DFT results

Within PBEsol ΔSCF on r2SCAN+rVV10 geometries, a C atom (in C2H7AlN; bonded to 2 H, C and Al) of the adsorbed product of the step O-AlEt2* + NH3 → O-AlEt(NH2)* + C2H6 (earlier: AlEt3 monomer binds at O-H and loses Et as C2H6) on α-cristobalite SiO2(101) with 4.9 single silanols per nm² (coverage 0.61 per nm²) (remark: not checked against measurements; the product may have lower forms) is found to have a C 1s binding energy shift relative to C bonded to 2 H, C and Al in gas-phase triethylaluminum of -0.37 eV.

A C-for-Si substitution adjacent to the N vacancy in beta-Si₃N₄ (charge -1, on the N site with 3 Si at 1.73 to 1.74 Å, atom: C with 3 N at 1.55 to 1.56 Å, part of the defect) was studied in PBEsol ΔSCF on r2SCAN geometries (remark: such values missed their lab check), where its C 1s binding energy minus that of carbon substituting for silicon in charge state 0 equals -4.15 eV.

Within r2SCAN ΔSCF on r2SCAN+rVV10 geometries, a C atom (bonded to 3 H and C) of intact adsorbed acetic acid on pristine (0001) facet of α-phase Al₂O₃ (adsorption density 0.73 nm⁻²) (remark: not checked against measurements; at best metastable, as a reacted form is lower) is found to have a C 1s core-level shift with respect to C bound to 3 H and another C in gaseous AcOH of -0.36 eV, an initial-state C 1s binding energy shift with respect to C bound to 3 H and another C in gaseous AcOH of 0.70 eV and a core-hole screening contribution to the C 1s binding energy shift with respect to C bound to 3 H and another C in gaseous AcOH of -1.06 eV.

Within RPBE ΔSCF on r2SCAN+rVV10 geometries, a C atom (bonded to 2 C and N, and to Mo of the surface) of intact adsorbed aniline on adsorbate-free Mo(110) (adsorption density 0.89 nm⁻²) (remark: not checked against measurements) is found to have a core-level C 1s binding-energy shift (relative to C bonded to N and 2 C in gaseous aniline, after adding the adsorbate-free surface's work function) of -0.95 eV.

Within r2SCAN ΔSCF on r2SCAN+rVV10 geometries, a C atom (in CH3O; bonded to 3 H and O) of reacted SiMe3(OMe) (split into C3H9Si (on O) and CH3O (on Hf)) on hydroxylated monoclinic HfO₂(1̄11) surface (2.3 terminal OH/nm², 2.3 bridging OH/nm²) (adsorption density 0.76 nm⁻²) (remark: not checked against measurements; other products may be lower) is found to have a core-level C 1s binding-energy shift (relative to C bonded to 3 H and O in gaseous SiMe3(OMe)) of -0.95 eV, an initial-state part of the C 1s shift (relative to C bonded to 3 H and O in gaseous SiMe3(OMe)) of 0.42 eV and a final-state (screening) part of the C 1s shift (relative to C bonded to 3 H and O in gaseous SiMe3(OMe)) of -1.37 eV.

Within r2SCAN ΔSCF on r2SCAN+rVV10 geometries, a C atom (in CH3Ga; bonded to 3 H and Ga) of reacted GaMe3 (split into CH3Ga (on Rh) and 2 × CH3 (on Rh)) on adsorbate-free Rh(111) (adsorption density 1.01 nm⁻²) (remark: not checked against measurements; other products may be lower) is found to have a C 1s core-level shift relative to C bonded to 3 H and Ga in gas-phase GaMe3, with the work function of the adsorbate-free surface added of -0.68 eV, an initial-state part of the C 1s shift (relative to C bonded to 3 H and Ga in gaseous GaMe3, after adding the adsorbate-free surface's work function) of 1.45 eV and a final-state (screening) part of the C 1s shift (relative to C bonded to 3 H and Ga in gaseous GaMe3, after adding the adsorbate-free surface's work function) of -2.13 eV.

A C atom (in C5H7O2; bonded to 3 H and C; one of 2 alike) of reacted acetylacetone (enol) (split into C5H7O2 (on Zr) and H (on O)) on pristine (1̄11) facet of m-ZrO₂ (adsorption density 0.75 nm⁻²) was studied in HSE06 ΔSCF on r2SCAN+rVV10 geometries (remark: not checked against measurements; other products may be lower), where its C 1s XPS chemical shift vs. C bonded to 3 H and one C (1.50 Å bond to its heavy neighbor) in gaseous acetylacetone equals -0.76 eV.

Within HSE06 ΔSCF on r2SCAN+rVV10 geometries, a C atom (bonded to 2 H, C and S) of intact adsorbed EtSH on bare InP(110) surface (adsorption density 0.68 nm⁻²) (remark: not checked against measurements) is found to have a core-level C 1s binding-energy shift (relative to C bonded to 2 H, C and S in gaseous EtSH) of -0.77 eV.

Within RPBE ΔSCF on r2SCAN+rVV10 geometries, a C atom (bonded to 2 H, C and S) of intact adsorbed BuSH on Ir(111) surface with a 1/4 ML (2×2) oxygen overlayer in fcc hollow sites (adsorption density 0.98 nm⁻²) (remark: not checked against measurements) is found to have a core-level C 1s binding-energy shift (relative to C bonded to 2 H, C and S in gaseous BuSH, after adding the adsorbate-free surface's work function) of -1.02 eV.

Within RPBE ΔSCF on r2SCAN+rVV10 geometries, a C atom (bonded to 2 H and 2 C; one of 2 alike) of intact adsorbed trimethyl(pyrrolidino)silane on bare Ru(0001) (coverage 0.99 per nm²) (remark: not checked against measurements; the hole is probably overscreened in this small cell) is found to have a core-level C 1s binding-energy shift (relative to C bonded to 2 H and 2 C in gaseous SiMe3(NC4H8), after adding the adsorbate-free surface's work function) of -0.17 eV.

Within r2SCAN ΔSCF on r2SCAN+rVV10 geometries, a C atom (in CH3In; bonded to 3 H and In) of reacted InMe3 (split into CH3In (on Si) and 2 × CH3 (on Si)) on clean Si(100)-p(2×2) surface with asymmetric dimers (adsorption density 0.85 nm⁻²) (remark: not checked against measurements; other products may be lower) is found to have an EB(C 1s) − EB(C 1s, C bonded to 3 H and In in gas-phase InMe3) of -0.76 eV, an initial-state part of the C 1s shift (relative to C bonded to 3 H and In in gaseous InMe3) of 1.25 eV and a final-state (screening) part of the C 1s shift (relative to C bonded to 3 H and In in gaseous InMe3) of -2.01 eV.

Within PBEsol ΔSCF on r2SCAN+rVV10 geometries, a C atom (bonded to 2 H, C and S) of intact adsorbed EtSH on clean Ge(100)-p(2×2) surface with asymmetric dimers (adsorption density 0.78 nm⁻²) (remark: not checked against measurements; less sure, as electrons probably drifted into a level that the hole pulls down) is found to have a core-level C 1s binding-energy shift (relative to C bonded to 2 H, C and S in gaseous EtSH) of -1.14 eV.

Within PBEsol ΔSCF on r2SCAN+rVV10 geometries, a C atom (in C4H10Ga; bonded to 3 H and C; one of 2 alike) of reacted GaEt3 (split into C4H10Ga (on Si and Ti) and C2H5 (on Si and Ti)) on bare C54-TiSi2(001) (coverage 0.64 per nm²) (remark: not checked against measurements; the thin slab distorts; the surface is metastable, as it has a lower form; other products may be lower) is found to have a C 1s binding energy shift relative to C bonded to 3 H and C in gas-phase triethylgallium, after adding the work function of the adsorbate-free surface of -1.26 eV.

A C atom (in CH3Cl2Si; bonded to 3 H and Si) of reacted SiMeCl3 (split into CH3Cl2Si (on Ni and Si) and Cl (on Si)) on bare NiSi(010), in the setting Pnma, whose b is the shortest axis (coverage 0.89 per nm²) was studied in r2SCAN ΔSCF on r2SCAN+rVV10 geometries (remark: not checked against measurements; the thin slab distorts; the surface is metastable, as it has a lower form; other products may be lower), where its core-level C 1s binding-energy shift (relative to C bonded to 3 H and Si in gaseous SiMeCl3, after adding the adsorbate-free surface's work function) equals -1.87 eV, its initial-state part of the C 1s shift (relative to C bonded to 3 H and Si in gaseous SiMeCl3, after adding the adsorbate-free surface's work function) equals -0.03 eV and its final-state (screening) part of the C 1s shift (relative to C bonded to 3 H and Si in gaseous SiMeCl3, after adding the adsorbate-free surface's work function) equals -1.84 eV.

Within PBEsol ΔSCF on HSE06 geometries, a C atom (bonded to 4 Si at 1.83 to 2.06 Å; 1.8 Å from the defect's centre; 1.1 Å into the 4H-SiC from the interface at the Si face (0001) of 4H-SiC) at a Si dangling bond (backed by three C) (charge +1; 1.0 Å into the 4H-SiC from the interface at the Si face (0001) of 4H-SiC) in a stack of SiO₂ on the polar planes of SiC (4H polytype, model 3) (remark: atoms' shifts narrowly missed their lab check; one small model of the interface) is found to have a ΔEB(C 1s) relative to the mean EB inside the 4H-SiC without the defect of 1.28 eV, an initial-state C 1s CLS vs. the mean line of the defect-free 4H-SiC interior of 1.36 eV and a final-state contribution to the C 1s core-level shift relative to the mean line inside defect-free 4H-SiC of -0.08 eV.

Within PBEsol ΔSCF on r2SCAN+rVV10 geometries, a C atom (in CH3; bonded to 3 H, and to Al of the surface) of reacted AlMe2Cl (split into CH3AlCl (on Al and N) and CH3 (on Al)) on bare AlN(10-10) (coverage 1.08 per nm²) (remark: not checked against measurements; other products may be lower) is found to have a C 1s binding energy shift relative to C bonded to 3 H and Al in gas-phase AlMe2Cl of -2.37 eV.

Within r2SCAN ΔSCF on r2SCAN+rVV10 geometries, a C atom (in C4H9S; bonded to 2 H, C and S) of reacted BuSH (split into C4H9S (on Ru) and H (on Ru)) on bare RuAl(110) (coverage 1.00 per nm²) (remark: not checked against measurements; other products may be lower) is found to have a core-level C 1s binding-energy shift (relative to C bonded to 2 H, C and S in gaseous BuSH, after adding the adsorbate-free surface's work function) of -2.05 eV, an initial-state part of the C 1s shift (relative to C bonded to 2 H, C and S in gaseous BuSH, after adding the adsorbate-free surface's work function) of 0.76 eV and a final-state (screening) part of the C 1s shift (relative to C bonded to 2 H, C and S in gaseous BuSH, after adding the adsorbate-free surface's work function) of -2.81 eV.

A C atom (in C3H7Si; bonded to 3 H and C) of reacted Si(nPr)Cl3 (split into C3H7Si (on W) and 3 × Cl (on W)) on adsorbate-free W(110) (adsorption density 0.88 nm⁻²) was studied in r2SCAN ΔSCF on r2SCAN+rVV10 geometries (remark: not checked against measurements; other products may be lower; a charge-transfer final state, so the main line may lie higher), where its core-level C 1s binding-energy shift (relative to C bonded to 3 H and C in gaseous Si(nPr)Cl3, after adding the adsorbate-free surface's work function) equals -1.35 eV and its final-state (screening) part of the C 1s shift (relative to C bonded to 3 H and C in gaseous Si(nPr)Cl3, after adding the adsorbate-free surface's work function) equals -1.67 eV.

A C atom (bonded to 3 H and N; one of 2 alike) of intact adsorbed SiMe3(NMe2) on adsorbate-free Al(111) (adsorption density 0.91 nm⁻²) was studied in RPBE ΔSCF on r2SCAN+rVV10 geometries (remark: not checked against measurements; the hole is probably overscreened in this small cell), where its shift in carbon 1s binding energy, after adding the work function of the surface without adsorbate, from that of C bonded to 3 H and one N in N,N-dimethyltrimethylsilylamine vapour equals -0.74 eV.

Within RPBE ΔSCF on r2SCAN+rVV10 geometries, a C atom (bonded to 2 H and 2 C; one of 2 alike) of intact adsorbed BuNH2 on bare TiN(100) surface (adsorption density 0.86 nm⁻²) (remark: not checked against measurements; the hole is probably overscreened in this small cell) is found to have a core-level C 1s binding-energy shift (relative to C bonded to 2 H and 2 C in gaseous BuNH2, 1.52 and 1.52 Å from its heavy neighbours, after adding the adsorbate-free surface's work function) of -1.48 eV.

A C atom (in C2H6Al; bonded to 3 H and Al) of reacted AlMe3 (split into C2H6Al (on Ge and Si) and CH3 (on Si)) on bare Si₀.₅Ge₀.₅(100) slab with surface dimers buckled in a p(2 × 2) pattern (adsorption density 0.82 nm⁻²) was studied in HSE06 ΔSCF on r2SCAN+rVV10 geometries (remark: not checked against measurements; one random arrangement of the alloy; other products may be lower), where its C 1s core-level shift with respect to C bound to 3 H and Al in gaseous TMA equals -0.71 eV.

A C atom (bonded to 3 F and C) of intact adsorbed CF3COOH on bare NiAl(110) surface (adsorption density 1.08 nm⁻²) was studied in PBEsol ΔSCF on r2SCAN+rVV10 geometries (remark: not checked against measurements), where its C 1s binding energy shift with respect to C bound to 3 F and another C in gaseous CF₃COOH (adsorbate-free surface's work function added) equals -2.83 eV.

Within PBEsol ΔSCF on r2SCAN+rVV10 geometries, a C atom (in C3H9Si; bonded to 3 H and Si; one of 3 alike) of the adsorbed product of the step O-H* + SiMe3(NMe2) → O-SiMe3* + HNMe2 on hydroxyl-terminated wurtzite ZnO(0001) with bridging OH at a surface density of 5.6 nm⁻² (adsorption density 0.92 nm⁻²) (remark: not checked against measurements; the slab has an unscreened polarization field; the product may have lower forms) is found to have a C 1s BE shift referenced to C attached to 3 H and one Si in TMSDMA vapor of -1.99 eV.

Within r2SCAN ΔSCF, an In-for-Si substitution in 4H-SiC (4H polytype, charge -1, on the Si site with 4 C at 1.89 to 1.90 Å, atom: C with 3 Si at 1.83 Å and 1 In at 2.12 Å, 2.1 Å from the defect) (remark: such values missed their lab check) is found to have a C 1s core-level shift relative to the same site in the perfect crystal of -1.07 eV, a C 1s BE shift referenced to the mean over C sites in the pristine host of -1.04 eV, an initial-state C 1s binding-energy shift with respect to the corresponding site in the pristine crystal of -0.96 eV and a final-state relaxation contribution to the C 1s BE shift from the perfect-lattice value at the same site of -0.11 eV.

A C atom (in C2H6Al; bonded to 3 H and Al; one of 2 alike) of the adsorbed product of the step O-H* + AlMe3 → O-AlMe2* + CH4 on OH-terminated amorphous Ta₂O₅ (4.7 OH nm⁻²) (adsorption density 0.79 nm⁻²) was studied in r2SCAN ΔSCF on r2SCAN+rVV10 geometries (remark: not checked against measurements; one small patch, and a learned potential made the glass; the surface is metastable, as it has a lower form; the product may have lower forms), where its C 1s core-level shift with respect to C bound to 3 H and Al in gaseous TMA equals -2.05 eV, its initial-state component of the C 1s chemical shift with respect to C with one Al and 3 H neighbours in trimethylaluminium vapour equals -1.06 eV and its final-state (screening) part of the C 1s shift (relative to C bonded to 3 H and Al in gaseous AlMe3) equals -0.99 eV.